Hf3 Ni4 Sb4 (I-42m), electrons by r²SCAN with spin–orbit coupling (remark: The undoped crystal's own electrons and holes change the coefficient by 10 μV/K or more up to 10¹⁸ per cm³ at 600 K and up to 10¹⁹ at 900 K, and the second set's often at heavier doping and lower temperature too. Those values hang on the gap, and on giving electrons and holes the same relaxation time. HSE06 gives these bands a gap of 0.84 eV) => thermopower at 900 K for a doping level of 1e+18 cm⁻³ -179 μV/K, thermopower at 900 K for a doping level of 1e+19 cm⁻³ -429 μV/K, thermopower at 900 K for a doping level of 1e+20 cm⁻³ -323 μV/K, thermopower at 900 K for a doping level of 1e+21 cm⁻³ -146 μV/K
Mn2 Te6 Ti1 (C2/m) by r²SCAN+rVV10 => avg. on-site spring constant k of Mn 120 N/m, avg. on-site spring constant k of Ti 91 N/m, avg. on-site spring constant k of Te 83 N/m
B1 F4 Ga1 (Pnma) by r²SCAN => highest polar longitudinal optical phonon frequency 1153 cm⁻¹
monoclinic copper niobate (P21/c), T = 600 K by r²SCAN => cubic-to-harmonic force ratio in percent at classical thermal displacements 21, % of heat-carrying phonon scattering from 4ph processes 16, tunnelling contribution as a percentage of thermal conductivity 37
Be1 Cd1 S2 (Pna21), T = 600 K by r²SCAN => a-axis phonon thermal conductivity κ_ph 3.0 W m⁻¹ K⁻¹, lattice thermal conductivity along [010] 3.6 W m⁻¹ K⁻¹, lattice thermal conductivity along the c axis 3.3 W m⁻¹ K⁻¹
O1 Sc4 (Cmce) by r²SCAN => one-dimensional rms displacement of Sc atoms at 0 K 0.047 angstrom, one-dimensional rms displacement of O atoms at 0 K 0.059 angstrom
zinc perrhenate (P-3m1), electrons by r²SCAN with spin–orbit coupling (remark: The electrons are so heavy that they may hop rather than move in bands, which the calculation assumes) => thermopower at 600 K for a doping level of 1e+18 cm⁻³ -817 μV/K, thermopower at 600 K for a doping level of 1e+19 cm⁻³ -618 μV/K, thermopower at 600 K for a doping level of 1e+20 cm⁻³ -420 μV/K, thermopower at 600 K for a doping level of 1e+21 cm⁻³ -222 μV/K
B2 Fe1 O6 Sn2 (C2/m), T = 300 K by r²SCAN+U+rVV10 => median speed of the phonons responsible for heat conduction along the easiest heat-flow direction 1.8 km s⁻¹, median phonon lifetime (heat-carrying modes, κ_max direction) 6.6 ps
Ge1 Ir1 Nb1 (Pnma), electrons by r²SCAN with spin–orbit coupling (remark: The undoped crystal's own electrons and holes change the coefficient by 10 μV/K or more up to 10²¹ per cm³ at 300 K, up to 10²¹ at 600 K and up to 10²¹ at 900 K, and the second set's often at heavier doping and lower temperature too. Those values, of which some even have their sign reversed, hang on the overlap, and on giving electrons and holes the same relaxation time) => max. power factor/τ (T = 300 K) 0.038 ×10¹⁰ W/(m K² s), max. power factor/τ (T = 600 K) 0.48 ×10¹⁰ W/(m K² s), max. power factor/τ (T = 900 K) 0.85 ×10¹⁰ W/(m K² s)
Al3 N1 O3 (R-3m) by r²SCAN => maximum phonon frequency 999 cm⁻¹, highest zone-center longitudinal optical phonon frequency 999 cm⁻¹, phonon band center 500 cm⁻¹, Debye temperature θ_D from the average phonon frequency 960 K, largest gap in the vibrational density of states (VDOS) 0 cm⁻¹, phonon zero-point energy E_ZP 93.0 meV per atom
Ru3 Sn2 Ta2 (R3m), electrons by HSE06 with spin–orbit coupling => thermopower at 900 K for a doping level of 1e+18 cm⁻³ -409 μV/K, thermopower at 900 K for a doping level of 1e+19 cm⁻³ -414 μV/K, thermopower at 900 K for a doping level of 1e+20 cm⁻³ -229 μV/K, thermopower at 900 K for a doping level of 1e+21 cm⁻³ -90 μV/K
ZnInAlTe4 (I-4), at 300 K by r²SCAN+rVV10 => median MFP of heat-carrying phonons 96 nm, median group velocity of heat-carrying phonons 1.8 km s⁻¹, median heat-carrier lifetime 50 ps